DFT results

When (CH3)3CNH2(ads) on Pt(111) is calculated with r2SCAN+rVV10//rev-vdW-DF2 (remark: the same calculation in rev-vdW-DF2 missed its lab check on binding energies), the harmonic free energy of adsorption at 10 Pa and 200 °C is -0.50 eV, the harmonic free energy of adsorption at 10 Pa and 300 °C is -0.23 eV and the harmonic free energy of adsorption at 10 Pa and 400 °C is 0.03 eV.
We ran rev-vdW-DF2 on Al/Ru-terminated RuAl(110) with adsorbed RuO2 (remark: this method missed its lab check on binding energies) and found that its harmonic free energy of adsorption at 10 Pa and 200 °C is -3.87 eV, its harmonic free energy of adsorption at 10 Pa and 300 °C is -3.58 eV and its harmonic free energy of adsorption at 10 Pa and 400 °C is -3.30 eV.